{"compound": "a shorted capacitor of polar (Pca21) ZrO2 (001) between Zr-ended ZrN(111) electrodes", "system": "8 cation planes thick, rock-salt ZrN strained to fit the film, abrupt single-domain model, polarization counted from cubic fluorite", "method": "RPBE on r2SCAN+rVV10 geometries", "remark": "the same calculation in HSE06 missed its lab check; the electrode is strained by up to 6.2%; a band edge is near the Fermi level in r2SCAN+rVV10, so carriers may spill into the film", "electron barrier (interface that the polarization points away from) [eV]": 0.57, "electron barrier (interface that the polarization points toward) [eV]": 0.26, "hole barrier (interface that the polarization points away from) [eV]": 3.37, "hole barrier (interface that the polarization points toward) [eV]": 3.69}
{"compound": "CoSi", "space_group": "P213, no. 198", "system": "interstitial F", "method": "r2SCAN + defect scattering theory", "remark": "not checked against measurements; only the initial slope, as a whole at.% may add far less; may not be converged with the cell's size; it's magnetic in only some functionals", "residual resistivity in the dilute limit [μΩ cm per at.%]": 1470}
{"compound": "a regular Ga-O bond near the interface of amorphous Al2O3 on amorphous In3GaZn2O8", "system": "0.4 Å into the amorphous Al2O3 from interface 1, total charge 0, reaction: Ga-O + H2 → Ga-H + H-O", "method": "HISS", "remark": "one path at one site in one model; not checked against measurements", "forward barrier [eV]": 1.44, "reverse barrier [eV]": 0.36, "reaction energy (final less initial state) [eV]": 1.08}
{"compound": "interstitial H at the Σ3 (112)[1-10] symmetric tilt grain boundary in fluorite CoSi2", "system": "one solute atom per 1.04 nm²", "method": "RPBE", "remark": "not checked against measurements; the fracture surfaces are metastable", "Rice-Wang change in the work of separation per solute atom (negative if embrittling) (solute at its most stable site on either fracture surface) [eV]": -1.01}